Formula; Space group; Functional; Remark; Computed band gap [eV]; measured
RbSeS; P-1; r2SCAN+rVV10; -; 1.40; -
ZnCr(BO3)2; R-3, No. 148; HSE06; -; 1.82; -
LiPd4GeSi; P4/mmm; r2SCAN+rVV10; -; 0.00; -
Ba8ZnB6N12; Fd-3m, No. 227; HSE06; -; 3.20; -
KCuSe; P63/mmc; DD-r2SCANH with spin-orbit coupling; -; 1.50; -
Rb13K4CuC18O18N18; P1; r2SCAN; -; 4.12; -
V5S6; C2/m; r2SCAN; -; 0.20; -
Rb3AuSe2; R-3c, No. 167; an optimally tuned hybrid with spin-orbit coupling; -; 4.06; -
Lu2Te3; C2/m, No. 12; HSE06; -; 1.39; -
LiTaO2; R-3m; HSE06; -; 2.70; -
ordered Y2Mg0.25Cd0.75Se4; P-4m2, No. 115; DD-r2SCANH with spin-orbit coupling; -; 1.96; -
SrNdAlGeO6; P21/m, No. 11; HSE06; 4f levels left out; 5.42; -
wadsleyite (Mg2SiO4); Imma; DD-r2SCANH; -; 8.82; Mg2SiO4 (forsterite, Pnma): band gap = 8.8 eV (298 K, approximate value)
ordered Hg0.45Zn0.55Se0.8S0.2; I-4, No. 82; G0W0 with spin-orbit coupling; -; 1.21; -
TaS2I2; C2/m; G0W0 with spin-orbit coupling; -; 2.59; -
Nb32Ge15B; Cm, No. 8; r2SCAN; -; 0.00; -